crystal, symmetry, case, functional, remark, magnetic moment [Bohr magnetons per atom]
NiCu₃Al, "R3m, no. 160", "(11-20) face, 7.8 Å thick", r²SCAN, -, 0.09
Cr2Pt6B, -, "(111) film, about 14 Å thick (on the ordered crystal's own axes), with Mo for the outermost Cr", HSE12, -, 0.72
LaCoPoO₆, "P312, no. 149", "(11-20) face, 10.4 Å thick", optPBE-vdW, -, 0.11
PuOBr, "P4/nmm, no. 129", "(100) face, 4.0 Å thick", optPBE-vdW, -, 1.67
DyNi2P2, I4/mmm, -, rev-vdW-DF2+U+SOC, -, 0.98
VCoPtPd, "I-4m2, no. 119", "(100) face, 3.7 Å thick", PBEsol+SOC, "doubtful: the run may have ended in a false, metastable or unconverged electronic or spin state", 0.00
Ti₄MnSe₈, "F-43m, no. 216", "(001) face, 15.5 Å thick", GGA-PBEsol, -, 0.43
Mn2FeCo, I4/mmm, "(100) surface, 3.4 Å film", r²SCAN, -, 3.18
ScMnSi, P4/nmm, -, optB88-vdW, -, 0.69
Ni3Cu, C2/m, "(010) surface, 6.2 Å film", HISS, "doubtful: the run may have ended in a false, metastable or unconverged electronic or spin state", 0.69
NiCu, -, "(001)-oriented film, approximately 12 Å thick", HSE, -, 0.42
Mn2NiO8, P-3, "sheet, 2 layers", r2SCAN+rVV10, -, 0.18
FeRhPdZn, "F-43m, no. 216", -, PBEsol+SOC, -, 0.99
CaLaCo4P4, P4/mmm, "(101) surface, 14.2 Å film", GGA-PBEsol, -, 0.10
NaHoS₂, "R-3m, no. 166", -, HSEsol, not the ground state, 1.00
VSnPt₂Se₈, "C2/m, no. 12", -, BEEF-vdW, -, 0.12